First-principles data

Calculations on BaTiO$_{3}$ perovskite with 2 Ba→K and 2 Ti→Ta substitutions per 8 formula units (a single stress-free quasirandom cell with Cm symmetry, pseudocubic lattice constants a ≤ b ≤ c) with PBEsol on r2SCAN+rVV10 geometries (remark: not checked against measurements) yield an average a-axis dynamical effective charge of oxygen of -3.05 e, an avg. O Born effective charge (BEC, bb component) of -3.05 e and a site-averaged BEC of O along c of -2.91 e.